Simulation summary

## Ru2Al3 (P-3m1)
PBEsol results
remark: without LO-TO splitting
ω_max(Γ): 372 cm-1

## Cu4Cd2SiGeS8 (Pm, monoclinic)
PBEsol+D3(BJ) results
average electron effective mass: 0.14 mₑ